DFT results

Compound	Space group	System	Functional	Static frequency of the lowest Γ-point optical phonon at 300 K from SCPH with a machine-learned potential [cm⁻¹]
CuKSe	P63/mmc, hexagonal	temperature: 300	PET-OMAD, anharmonic (SCPH), static frequency at 300 K (on a structure that the potential relaxed and DFT didn't)	46
BaBiSnTe5Tl	Cmc21, orthorhombic	temperature: 300	PET-MAD, anharmonic (SCPH), static frequency at 300 K, on a structure that the potential relaxed and DFT didn't	14
NaO3Pa	Im-3, cubic	temperature: 300	PET-MAD, anharmonic (SCPH), static frequency at 300 K (on a structure that the potential relaxed and DFT didn't)	78
PbBiO2F	P-1	temperature: 300	PET-MAD, anharmonic (SCPH), static frequency at 300 K, on a structure that the potential relaxed and DFT didn't	52
F6MnPa	Fm-3m, cubic	temperature: 300	PET-OMat, anharmonic (SCPH), static frequency at 300 K (on a structure that the potential relaxed and DFT didn't)	31
KCu3O4	P4/mmm	temperature: 300	PET-OMat, anharmonic (SCPH), static frequency at 300 K, on a structure that the potential relaxed and DFT didn't	91